Computed values

baddeleyite-type NbNO [P21/c], -1.5% biaxial strain in the (001) plane
functional: r2SCAN+rVV10
CBM effective mass: 0.89 m0

Ge7Si5 [C2]
functional: DFT-PBEsol
remark: doubtful
CBM effective mass: 0.26 m0

BiO₂Rb [R-3m]
functional: DFT-PBEsol
CBM effective mass: 0.33 m0

LiAgF4 [P21/c], +4.5% uniaxial strain along [100], other dimensions held
functional: PBE+D3(BJ)
remark: doubtful
CBM effective mass: 3.66 m0

In4AlP5 [Imm2], at 4 GPa
functional: GLLB-SC
CBM effective mass: 0.13 m0

As₂Cl₂Na₃V [Fmm2], 0.5 GPa
functional: vdW-DF-cx
remark: doubtful
CBM effective mass: 2.57 m0

ordered La₂Hf₀.₅Ti₁.₅O₇ [R-3m], (0001) biaxial strain, ε∥ = -3.6%, ε⊥ = 0
functional: DFT-PBE
remark: doubtful
CBM effective mass: 1.09 m0

AlBiO₃ [R3m]
functional: mBJ
CBM effective mass: 0.36 m0

Bi₄GeTe₇ [P-3m1], (0001) plane strained biaxially by +2%
functional: DFT (LDA)
remark: doubtful: the gap is so narrow that the bands may be inverted
CBM effective mass: 0.11 m0
measured: Bi4GeTe7 (P-3m1): electron mass 0.27 m_e (298 K, conductivity mass, strongly degenerate n-type, plasma-edge reflectivity)

RbK2Mn2F7 [I4/mmm], +0.5% biaxial strain in the (001) plane
functional: vdW-DF
remark: not the ground state
CBM effective mass: 3.03 m0

Cd4S3Se [P-43m], -2% uniaxial strain along [110]
functional: GLLB-SC
CBM effective mass: 0.14 m0

AlPb2NbO6 [I4mm], Amm2 order with 100% unlike pairs
functional: DFT-PBE
CBM effective mass: 0.62 m0